Relaxed structures from a DFT study of interstitial Cl near the interface of amorphous HfO2 on amorphous InGaZn4O7

They can include metastable forms and reference structures, such as a clean host or a free molecule. Learned potentials proposed many of the starting structures, and made any amorphous part.

A periodic cell (ClGa11Hf40In11O157Zn44, net moment 1 μB), relaxed in r2SCAN:
264
Lattice="11 0 0 0 11 0 0 0 26.5684" pbc="T T T"
O 4.558 8.671 0.346
O 0.089 7.159 0.534
O 3.052 6.585 0.649
In 1.445 2.488 0.887
O 9.729 9.478 0.944
Zn 7.61 6.666 0.964
Zn 0.185 10.745 1.098
Zn 6.039 1.759 1.321
O 6.169 5.395 1.293
O 1.437 4.481 1.475
Zn 2.877 8.36 1.52
O 6.942 8.471 1.535
O 1.88 9.95 1.633
In 7.932 10.405 1.616
O 5.274 10.892 1.602
Zn 4.486 6.075 1.956
O 10.916 1.537 2.09
Zn 3.386 0.042 2.203
Zn 10.242 7.939 2.188
O 7.886 1.326 2.367
O 2.679 1.834 2.478
O 8.593 7.03 2.618
O 5.556 3.02 2.68
O 8.938 4.044 2.728
Zn 6.964 4.279 2.713
Ga 9.343 2.284 2.836
Zn 5.51 9.088 2.805
O 4.198 7.749 2.989
Zn 1.545 5.163 3.224
O 3.544 5.353 3.61
Zn 1.058 1.821 3.745
In 3.803 3.194 3.698
O 0.186 6.485 3.677
O 7.078 9.975 3.717
O 10.26 9.148 3.971
O 4.082 10.528 4.043
In 9.09 5.682 4.132
Zn 5.847 0.349 4.391
O 1.77 3.508 4.446
O 10.018 1.844 4.582
O 7.118 4.882 4.628
O 2.213 8.34 4.649
Ga 3.62 6.966 4.681
Ga 0.431 7.935 4.792
Zn 8.259 8.887 4.775
Zn 10.232 10.923 4.761
O 1.341 0.287 5.117
O 5.024 2.067 5.097
Ga 2.796 10.009 5.187
Zn 6.383 3.367 5.478
O 8.317 7.198 5.661
O 5.076 7.37 5.756
Zn 1.087 4.681 5.899
O 10.082 4.958 5.88
Zn 9.603 3.065 6.132
Zn 6.56 6.143 6.095
O 8.939 10.357 6.149
O 2.445 6.082 6.237
O 6.054 10.85 6.41
Ga 1.225 1.371 6.648
O 0.128 7.906 6.603
O 7.804 2.419 6.741
Zn 4.708 1.282 6.814
Zn 5.393 8.992 6.751
O 0.513 3.018 6.936
O 5.382 4.504 6.887
O 3.342 9.501 6.917
Ga 7.73 0.507 6.96
In 9.491 6.574 7.34
O 2.878 1.14 7.432
Zn 10.315 9.558 7.436
Zn 3.748 5.299 7.496
Zn 2.027 7.681 7.547
O 0.086 0.357 7.693
O 7.652 5.54 7.971
In 6.613 3.66 8.417
O 6.378 8.357 8.358
O 5.262 2.026 8.53
Ga 2.684 10.475 8.483
Zn 0.67 3.896 8.728
O 10.711 5.572 8.739
O 7.739 0.286 8.769
O 3.491 6.927 8.84
O 9.43 8.389 8.767
O 1.421 9.14 8.796
O 2.633 4.164 8.881
Zn 3.337 2.373 9.213
Ga 0.244 0.945 9.444
Zn 4.659 8.371 9.457
In 6.753 6.474 9.606
O 4.206 10.261 9.61
Zn 5.759 0.556 9.656
O 2.046 0.79 9.844
O 10.682 2.617 9.811
In 7.738 9.355 9.802
O 5.352 4.916 10.017
Zn 8.28 1.376 10.426
O 7.379 3.141 10.405
In 3.294 5.53 10.446
In 10.973 8.958 10.35
O 10.119 10.89 10.388
Ga 10.299 5.93 10.467
O 8.446 6.139 10.873
O 6.061 8.005 10.864
O 4.086 2.109 11.04
O 0.575 7.111 11.061
O 6.924 10.99 11.105
Zn 5.578 3.377 11.351
O 8.955 8.874 11.506
In 3.322 10.996 11.533
Zn 8.421 4.29 11.635
O 10.418 4.564 11.723
Zn 10.77 2.644 11.771
O 1.583 9.787 11.909
O 2.28 4.603 12.059
O 3.721 6.894 12.092
Zn 2.081 7.956 12.185
Zn 9.403 10.648 12.244
O 9.081 1.619 12.285
Zn 2.737 2.68 12.383
Zn 8.304 7.395 12.548
Ga 5.172 7.958 12.583
O 4.706 9.747 12.58
Zn 6.37 10.79 12.945
O 1.016 1.824 12.956
O 5.131 4.02 13.149
Zn 0.542 5.464 13.08
O 3.691 0.943 13.45
O 6.554 7.027 13.413
O 8.166 4.114 13.551
Zn 3.475 5.132 13.591
Zn 1.041 10.868 13.682
O 6.532 1.626 13.771
O 1.385 7.123 13.775
Ga 8.262 2.284 13.857
O 9.567 6.651 13.855
O 10.208 9.976 13.86
Zn 6.465 5.088 13.97
Zn 10.735 8.128 14.332
O 7.147 9.595 14.275
O 2.938 3.214 14.383
O 10.914 4.264 14.63
Zn 4.072 10.261 14.597
Hf 4.792 2.24 14.661
O 4.513 8.204 14.704
O 2.176 9.72 14.868
Hf 1.125 2.695 14.975
O 9.31 1.523 15.161
Hf 9.263 5.263 15.333
O 3.101 5.754 15.408
Hf 2.572 7.712 15.419
Hf 8.738 10.316 15.355
Hf 6.5 7.837 15.527
O 0.978 0.852 15.578
O 7.245 5.884 15.604
O 4.765 0.683 15.991
O 5.089 3.761 16.016
O 8.482 8.318 16.047
O 8.183 3.751 16.208
O 0.641 7.927 16.15
O 7.551 0.444 16.556
O 10.248 9.983 16.592
O 1.811 3.309 16.803
Hf 1.292 10.284 16.851
O 5.36 6.566 17.006
O 5.869 9.094 16.998
Hf 3.369 4.629 17.09
O 9.792 6.008 17.117
Hf 8.735 2.07 17.199
O 2.877 8.78 17.182
Hf 6.582 4.697 17.362
Hf 10.09 8.008 17.454
Hf 5.84 0.058 17.644
O 1.918 0.704 18.072
O 10.222 3.507 18.063
Hf 4.438 7.916 18.186
O 10.14 1.022 18.274
O 7.231 2.815 18.314
O 2.949 6.223 18.265
Hf 0.878 2.309 18.525
O 4.863 4.259 18.477
O 7.648 5.771 18.723
O 0.248 9.418 18.66
O 8.66 8.639 18.798
O 4.668 9.889 18.907
O 7.445 0.214 19.04
O 5.056 1.497 19.17
O 2.277 3.814 19.218
Hf 9.518 5.086 19.197
O 0.27 6.859 19.271
Hf 9.356 10.572 19.544
O 5.654 7.467 19.817
Hf 4.15 3.251 20.076
Hf 1.804 5.689 20.057
Hf 7.178 1.924 20.299
Hf 7.668 7.725 20.268
Hf 1.072 8.797 20.35
O 8.588 3.622 20.391
Hf 4.267 0.007 20.466
O 0.582 2.023 20.527
O 2.77 7.598 20.508
O 2.327 10.363 20.511
O 10.907 4.684 20.73
O 8.967 1.103 20.82
O 8.965 6.419 20.913
O 5.867 3.357 21.095
O 3.593 5.063 21.135
O 10.865 10.368 21.098
O 3.264 1.701 21.152
O 8.502 9.37 21.161
O 6.04 0.509 21.457
Hf 9.97 2.763 21.595
Hf 4.666 7.385 21.609
O 4.559 9.444 21.772
Hf 1.519 0.731 21.854
O 0.03 8 22.008
O 1.39 5.979 22.269
O 6.635 8.14 22.298
O 5.801 5.881 22.547
Hf 10.202 5.964 22.493
O 7.838 2.447 22.674
Hf 9.745 9.719 22.761
Hf 6.537 3.994 22.925
Hf 6.135 10.147 22.923
O 10.814 1.26 22.97
O 1.663 9.774 22.993
O 1.773 3.37 23.063
Hf 2.984 4.823 23.12
O 10.284 3.994 23.234
O 8.189 5.326 23.308
O 3.523 7.211 23.255
Hf 1.562 7.765 23.452
O 9.043 7.821 23.537
O 8.109 10.75 23.499
O 4.603 3.567 23.644
O 2.349 1.034 23.784
Hf 7.152 6.905 23.91
O 5.594 0.686 24.276
Hf 0.469 2.604 24.503
O 0.117 6.67 24.495
O 5.082 9.066 24.451
Hf 7.786 1.502 24.624
O 10.734 9.52 24.669
Hf 3.924 2.046 24.861
O 7.103 3.51 24.941
O 2.625 5.736 24.905
Hf 1.745 10.488 24.965
Zn 9.068 4.36 25.112
O 9.486 2.172 25.158
O 5.68 6.22 25.221
O 2.235 8.515 25.263
Hf 4.037 7.402 25.414
O 2.3 2.985 25.641
Hf 9.893 7.917 25.624
Cl 7.523 8.898 25.557
O 10.977 4.174 25.808
O 8.522 6.31 25.805
O 3.489 0.2 25.912
O 0.724 0.881 26.059
Hf 5.293 10.378 26.098
Zn 5.838 4.394 26.188
O 7.123 0.519 26.411
O 4.978 2.641 26.43
Hf 1.239 5.649 26.403

A periodic cell (ClGa11Hf40In11O157Zn44, charge +1), relaxed in r2SCAN:
264
Lattice="11 0 0 0 11 0 0 0 26.5684" pbc="T T T"
O 4.521 8.64 0.056
O 3.075 6.529 0.574
O 10.992 7.17 0.595
In 1.52 2.61 0.774
Cl 7.133 8.074 0.968
O 9.717 9.521 1.012
Zn 0.172 10.802 1.04
Zn 6.048 1.68 1.229
Zn 8.185 5.719 1.196
Zn 2.948 8.405 1.323
O 1.435 4.563 1.432
O 1.936 10.012 1.355
O 5.388 10.764 1.437
O 6.21 5.092 1.463
In 7.971 10.52 1.611
Zn 3.456 0.136 1.865
Zn 4.589 6.101 1.876
O 10.973 1.626 1.992
O 7.944 1.489 2.159
Zn 10.225 7.948 2.268
O 2.728 1.893 2.364
O 8.876 4.146 2.57
Ga 9.411 2.394 2.694
O 8.63 6.921 2.679
O 4.257 7.813 2.84
Zn 6.848 3.973 2.927
O 5.616 2.467 2.997
Zn 5.388 9.328 2.963
Zn 1.582 5.247 3.169
O 7.159 9.924 3.517
O 3.62 5.393 3.557
Zn 1.085 1.859 3.651
In 3.752 3.23 3.716
O 0.253 6.527 3.718
O 4.11 10.674 3.879
O 10.315 9.185 3.979
Zn 5.705 0.817 4.244
In 9.066 5.681 4.214
O 1.716 3.578 4.347
O 9.981 1.918 4.469
Ga 3.666 7.039 4.595
O 2.296 8.436 4.634
O 7.12 4.79 4.691
Zn 8.273 8.914 4.738
Zn 10.227 10.997 4.707
Ga 0.513 7.985 4.801
O 1.381 0.388 5.063
Ga 2.866 10.139 5.101
O 4.704 2.329 5.366
O 5.128 7.492 5.614
Zn 6.252 3.414 5.687
O 8.273 7.234 5.684
Zn 1.075 4.718 5.846
O 10.068 4.985 5.896
Zn 9.585 3.081 6.106
Zn 6.541 6.21 6.096
O 8.946 10.406 6.087
O 6.108 10.993 6.143
O 2.436 6.107 6.212
Ga 1.227 1.42 6.632
O 0.124 7.927 6.592
O 7.804 2.469 6.745
Zn 5.454 9.102 6.664
O 3.536 9.835 6.817
Ga 7.728 0.56 6.904
Zn 4.654 1.15 6.876
O 0.496 3.062 6.887
O 5.435 4.705 7.003
In 9.484 6.614 7.359
Zn 10.302 9.603 7.395
O 2.819 1.253 7.523
Zn 3.704 5.316 7.504
O 0.075 0.396 7.658
Zn 1.869 7.529 7.663
O 7.738 5.535 8.052
O 6.365 8.406 8.282
O 5.281 2.048 8.515
In 6.63 3.69 8.488
Ga 2.694 10.515 8.465
O 7.693 0.288 8.709
Zn 0.675 3.925 8.696
O 10.813 5.663 8.714
O 9.439 8.434 8.736
O 1.447 9.161 8.722
O 3.455 6.94 8.84
O 2.638 4.194 8.889
Zn 3.337 2.399 9.221
Ga 0.248 0.97 9.421
Zn 4.661 8.387 9.38
In 6.78 6.489 9.621
O 4.209 10.277 9.595
Zn 5.75 0.598 9.683
O 10.704 2.648 9.792
In 7.736 9.382 9.768
O 2.025 0.766 9.882
O 5.385 4.928 10.066
In 10.99 9.003 10.325
O 10.092 10.925 10.35
Zn 8.305 1.361 10.418
O 7.401 3.129 10.437
In 3.322 5.535 10.465
Ga 10.34 5.95 10.457
O 6.068 8.037 10.808
O 8.489 6.151 10.874
O 4.1 2.105 11.029
O 0.602 7.155 11.016
O 6.941 0.001 11.093
Zn 5.596 3.361 11.384
O 8.968 8.895 11.477
In 3.319 10.983 11.531
Zn 8.462 4.3 11.635
O 10.461 4.575 11.704
Zn 10.791 2.642 11.762
O 1.568 9.784 11.898
O 2.315 4.591 12.077
O 3.733 6.917 12.072
Zn 2.08 7.954 12.172
O 9.108 1.612 12.292
Zn 9.422 10.645 12.251
Zn 2.753 2.658 12.398
Zn 8.335 7.419 12.537
Ga 5.191 7.965 12.547
O 4.73 9.752 12.569
Zn 6.397 10.786 12.946
O 1.022 1.816 12.965
Zn 0.586 5.426 13.087
O 5.144 4.008 13.175
O 3.711 0.941 13.442
O 6.573 7.04 13.376
O 8.185 4.104 13.544
Zn 3.486 5.094 13.627
Zn 1.035 10.865 13.694
O 6.547 1.619 13.776
O 1.391 7.103 13.755
Ga 8.28 2.271 13.862
Zn 6.487 5.106 13.934
O 9.558 6.658 13.861
O 10.207 9.964 13.88
Zn 10.749 8.112 14.333
O 7.174 9.589 14.286
O 2.944 3.191 14.404
O 10.927 4.249 14.623
Zn 4.078 10.254 14.587
Hf 4.806 2.228 14.676
O 4.531 8.202 14.699
O 2.181 9.708 14.847
Hf 1.127 2.671 14.994
O 9.322 1.52 15.182
Hf 9.261 5.242 15.306
O 3.098 5.742 15.427
Hf 2.585 7.703 15.39
Hf 8.757 10.298 15.396
Hf 6.511 7.842 15.52
O 0.986 0.832 15.607
O 7.241 5.885 15.583
O 4.763 0.666 16
O 5.087 3.749 16.039
O 0.649 7.904 16.141
O 8.474 8.322 16.109
O 8.17 3.745 16.205
O 7.545 0.438 16.563
O 10.267 9.959 16.651
O 1.816 3.281 16.82
Hf 1.317 10.241 16.865
O 5.36 6.551 16.997
O 5.882 9.077 17.027
Hf 3.357 4.618 17.111
O 9.774 5.984 17.088
O 2.903 8.755 17.147
Hf 8.728 2.064 17.208
Hf 6.573 4.701 17.344
Hf 10.122 7.97 17.479
Hf 5.826 0.045 17.659
O 1.916 0.653 18.117
O 10.23 3.476 18.059
Hf 4.446 7.902 18.176
O 10.116 0.989 18.308
O 7.227 2.838 18.313
O 2.936 6.207 18.309
Hf 0.875 2.263 18.537
O 4.859 4.262 18.487
O 7.659 5.814 18.729
O 0.406 9.286 18.655
O 8.761 8.636 18.914
O 4.648 9.882 18.936
O 7.431 0.232 19.037
O 5.067 1.485 19.203
O 2.267 3.781 19.229
Hf 9.551 5.085 19.167
O 0.177 6.688 19.227
Hf 9.302 10.585 19.585
O 5.567 7.345 19.811
Hf 4.15 3.224 20.072
Hf 1.78 5.658 20.061
Hf 7.617 7.596 20.214
Hf 7.164 1.966 20.29
O 8.604 3.611 20.387
Hf 1.057 8.814 20.435
O 0.545 1.972 20.534
Hf 4.316 10.973 20.542
O 2.672 7.533 20.6
O 2.356 10.316 20.699
O 10.879 4.632 20.786
O 8.929 1.108 20.851
O 8.964 6.372 20.89
O 3.28 1.685 21.148
O 5.872 3.417 21.086
O 10.794 10.325 21.077
O 3.51 4.965 21.218
O 8.287 9.453 21.292
O 6.115 0.503 21.443
Hf 9.94 2.736 21.602
Hf 4.64 7.298 21.667
O 4.755 9.364 21.731
Hf 1.532 0.779 21.905
O 6.707 7.802 22.11
O 10.891 7.924 22.07
O 1.34 5.889 22.336
Hf 10.141 5.87 22.456
Hf 6.613 9.91 22.566
O 7.832 2.481 22.675
O 1.588 3.085 22.892
Hf 6.485 4.036 22.949
O 5.527 5.854 22.863
Hf 9.918 9.79 22.919
O 10.762 1.111 23.043
Hf 2.819 4.546 23.12
O 1.33 9.725 23.077
O 10.195 3.956 23.289
O 8.093 5.438 23.262
O 3.47 7.474 23.299
Hf 1.461 7.664 23.501
O 4.521 3.418 23.568
O 8.241 10.771 23.584
O 2.518 0.824 23.746
O 8.797 8.102 23.829
Hf 7.059 6.994 24.105
O 5.687 0.635 24.254
O 5.768 8.825 24.263
Hf 0.384 2.524 24.54
O 10.958 6.686 24.545
Hf 7.755 1.49 24.566
Hf 4.027 1.877 24.83
O 2.51 5.715 24.779
O 6.998 3.475 24.905
O 10.676 9.563 24.896
Hf 1.782 10.417 25.04
Zn 9.061 4.325 25.062
O 9.423 2.238 25.232
Hf 3.991 7.239 25.332
O 2.153 8.423 25.308
O 2.355 2.924 25.445
O 5.671 6.152 25.448
Hf 9.715 8.001 25.743
O 0.074 4.127 25.831
Hf 5.524 10.216 25.842
O 3.639 0.052 25.86
O 8.562 6.085 25.885
O 0.77 0.917 26.012
O 7.538 8.522 25.962
Zn 5.832 4.327 26.239
O 7.255 0.322 26.306
Hf 1.165 5.742 26.369
O 4.95 2.582 26.498

A periodic cell (ClGa11Hf40In11O157Zn44, net moment 1 μB), relaxed in r2SCAN:
264
Lattice="11 0 0 0 11 0 0 0 26.5684" pbc="T T T"
O 4.289 8.713 0.177
O 3.038 6.523 0.638
O 0.036 7.165 0.551
In 1.432 2.537 0.84
O 9.737 9.499 0.941
Zn 7.92 6.199 1.046
Cl 6.822 8.392 1.023
Zn 0.207 10.754 1.074
Zn 5.976 1.689 1.286
O 6.218 5.268 1.362
O 1.396 4.504 1.475
Zn 2.829 8.336 1.475
O 5.233 10.844 1.504
In 8.015 10.509 1.57
O 1.855 9.942 1.667
Zn 4.543 6.076 1.916
Zn 3.372 0.066 2.089
O 10.915 1.552 2.055
Zn 10.244 7.946 2.201
O 7.878 1.392 2.342
O 2.671 1.849 2.433
O 8.646 6.962 2.638
O 5.541 2.884 2.713
O 8.933 4.06 2.698
Ga 9.368 2.311 2.815
Zn 6.936 4.149 2.809
O 4.224 7.755 2.926
Zn 5.391 9.237 2.874
Zn 1.598 5.175 3.213
O 3.594 5.35 3.592
O 7.093 9.98 3.614
Zn 1.069 1.824 3.708
In 3.797 3.176 3.708
O 0.245 6.462 3.723
O 10.281 9.14 3.963
O 4.123 10.557 3.998
In 9.122 5.664 4.151
Zn 5.894 0.424 4.365
O 1.784 3.505 4.438
O 10.03 1.849 4.56
Ga 3.652 6.972 4.644
O 2.256 8.357 4.631
O 7.152 4.838 4.668
Zn 8.263 8.886 4.729
Zn 10.257 10.925 4.747
Ga 0.473 7.938 4.787
O 1.372 0.302 5.097
O 5.012 2.082 5.141
Ga 2.834 10.031 5.157
Zn 6.378 3.36 5.549
O 8.318 7.212 5.657
O 5.11 7.391 5.706
Zn 1.095 4.696 5.881
O 10.09 4.956 5.899
Zn 9.617 3.059 6.138
Zn 6.575 6.148 6.092
O 8.949 10.358 6.117
O 2.464 6.09 6.221
O 6.089 10.851 6.361
Ga 1.242 1.38 6.634
O 0.148 7.916 6.595
Zn 5.412 8.996 6.741
Zn 4.726 1.243 6.835
O 7.826 2.414 6.753
O 0.53 3.025 6.925
O 5.393 4.531 6.913
O 3.379 9.54 6.893
Ga 7.753 0.504 6.958
In 9.496 6.59 7.339
O 2.887 1.154 7.436
Zn 10.327 9.565 7.418
Zn 3.741 5.3 7.497
Zn 2.03 7.677 7.544
O 0.089 0.37 7.673
O 7.664 5.548 7.981
In 6.617 3.673 8.443
O 6.378 8.364 8.352
O 5.274 2.027 8.533
Ga 2.695 10.485 8.473
Zn 0.671 3.907 8.719
O 10.718 5.586 8.737
O 7.74 0.281 8.765
O 3.494 6.934 8.834
O 9.439 8.404 8.754
O 1.431 9.152 8.776
O 2.636 4.172 8.881
Zn 3.34 2.38 9.212
Ga 0.246 0.954 9.429
Zn 4.661 8.379 9.456
In 6.757 6.484 9.61
O 4.209 10.269 9.608
Zn 5.758 0.569 9.679
O 2.044 0.795 9.839
O 10.683 2.626 9.802
In 7.743 9.36 9.799
O 5.359 4.922 10.027
In 10.982 8.971 10.34
Zn 8.287 1.376 10.427
O 7.382 3.142 10.416
In 3.297 5.539 10.447
O 10.121 10.902 10.38
Ga 10.303 5.94 10.467
O 8.451 6.149 10.875
O 6.064 8.015 10.862
O 4.088 2.11 11.038
O 0.581 7.123 11.048
O 6.931 10.993 11.11
Zn 5.579 3.379 11.364
O 8.962 8.88 11.499
In 3.314 10.998 11.533
Zn 8.424 4.301 11.64
O 10.422 4.573 11.722
Zn 10.765 2.648 11.764
O 1.574 9.792 11.903
O 2.284 4.605 12.057
O 3.718 6.907 12.082
Zn 2.075 7.961 12.189
Zn 9.408 10.651 12.245
O 9.081 1.621 12.29
Zn 2.734 2.679 12.384
Zn 8.298 7.412 12.553
Ga 5.168 7.965 12.585
O 4.706 9.755 12.575
O 1.009 1.826 12.949
Zn 6.37 10.791 12.952
Zn 0.549 5.459 13.084
O 5.125 4.023 13.155
O 3.682 0.945 13.448
O 6.548 7.034 13.412
O 8.157 4.118 13.549
Zn 3.469 5.127 13.597
Zn 1.028 10.872 13.687
O 6.523 1.629 13.772
O 1.378 7.122 13.773
Ga 8.255 2.288 13.861
O 9.545 6.669 13.872
O 10.195 9.976 13.868
Zn 6.459 5.099 13.968
Zn 10.736 8.13 14.34
O 7.149 9.59 14.277
O 2.925 3.212 14.382
O 10.902 4.268 14.624
Zn 4.058 10.264 14.596
Hf 4.782 2.242 14.666
O 4.506 8.211 14.701
O 2.163 9.713 14.861
Hf 1.11 2.694 14.972
O 9.3 1.527 15.17
Hf 9.25 5.266 15.334
O 3.09 5.755 15.405
Hf 2.565 7.713 15.428
Hf 8.729 10.319 15.371
Hf 6.483 7.847 15.541
O 0.973 0.853 15.576
O 7.23 5.895 15.606
O 4.742 0.686 15.998
O 5.068 3.765 16.014
O 8.448 8.343 16.109
O 8.162 3.753 16.198
O 0.632 7.917 16.155
O 7.52 0.454 16.544
O 10.248 9.983 16.6
O 1.785 3.318 16.798
Hf 1.297 10.286 16.86
O 5.336 6.576 17.009
O 5.848 9.1 17.018
Hf 3.344 4.635 17.094
O 9.777 6.02 17.11
Hf 8.704 2.076 17.202
O 2.884 8.794 17.176
Hf 6.561 4.707 17.357
Hf 10.089 8.018 17.472
Hf 5.814 0.065 17.655
O 1.901 0.717 18.079
O 10.195 3.512 18.065
Hf 4.419 7.912 18.209
O 10.117 1.021 18.271
O 7.204 2.842 18.307
O 2.922 6.229 18.263
Hf 0.856 2.321 18.52
O 4.837 4.262 18.473
O 0.321 9.392 18.629
O 7.634 5.778 18.703
O 8.725 8.673 18.904
O 4.666 9.891 18.946
O 7.432 0.262 19.017
O 5.046 1.499 19.195
O 2.25 3.814 19.216
Hf 9.502 5.116 19.185
O 0.223 6.829 19.264
Hf 9.315 10.618 19.552
O 5.625 7.435 19.834
Hf 4.134 3.252 20.076
Hf 1.773 5.685 20.07
Hf 7.155 1.981 20.293
Hf 7.631 7.745 20.321
O 8.568 3.649 20.39
Hf 1.051 8.794 20.354
O 0.549 2.032 20.523
O 2.736 7.594 20.506
O 2.333 10.346 20.549
Hf 4.285 10.994 20.521
O 8.939 1.143 20.818
O 10.863 4.682 20.76
O 8.943 6.435 20.888
O 10.814 10.362 21.04
O 5.852 3.411 21.091
O 3.543 5.048 21.127
O 3.258 1.697 21.154
O 8.304 9.508 21.28
O 6.096 0.512 21.432
Hf 9.931 2.778 21.602
Hf 4.648 7.362 21.655
Hf 1.502 0.746 21.823
O 4.641 9.441 21.823
O 10.929 7.991 21.996
O 6.658 7.969 22.232
O 1.356 5.972 22.267
Hf 10.129 5.938 22.484
O 7.817 2.479 22.671
O 5.538 5.858 22.735
Hf 9.826 9.804 22.806
Hf 6.42 10.062 22.751
Hf 6.518 4.065 22.947
O 10.78 1.213 22.962
O 1.708 3.358 23.017
O 1.51 9.769 22.964
Hf 2.978 4.778 23.112
O 10.2 4 23.268
O 8.08 5.472 23.252
O 3.434 7.295 23.26
Hf 1.462 7.735 23.445
O 4.569 3.472 23.602
O 8.97 7.972 23.593
O 8.214 10.79 23.58
O 2.332 1.009 23.739
Hf 7.079 7.045 24.137
O 5.659 0.512 24.207
O 5.502 8.759 24.444
Hf 0.49 2.559 24.491
O 0.015 6.665 24.476
Hf 7.772 1.512 24.62
O 10.729 9.55 24.718
Hf 3.968 1.935 24.815
O 7.089 3.523 24.918
O 2.568 5.706 24.875
Hf 1.748 10.458 24.941
Zn 9.093 4.328 25.075
O 9.482 2.18 25.166
O 2.159 8.474 25.231
O 5.642 6.154 25.379
Hf 3.978 7.319 25.37
O 7.865 8.64 25.366
O 2.365 2.895 25.595
Hf 9.802 7.989 25.637
O 3.567 0.078 25.776
O 0.059 4.108 25.816
O 8.556 6.164 25.797
O 0.755 0.866 26.042
Hf 5.4 10.219 25.973
Zn 5.832 4.34 26.216
O 7.173 0.397 26.356
O 5.03 2.556 26.377
Hf 1.194 5.683 26.405
